crystal, case, functional, Al-P WBO (bond to leaving group), net atomic charge of the aluminum centre from intrinsic atomic orbitals [e], leaving P atom charge (IAO) [e]
the third transition state in the aqueous cleavage of the Al-P bond of AlCl2(H2O)-PH2 (a cluster model of AlP) by HF, "3 further explicit waters, etchant at 1 mol/L, a path on which the metal first binds the new group; at this point: Al-P breaks", ωB97M-V/SMD//B3LYP-D4, 0.25, 1.18, 0.15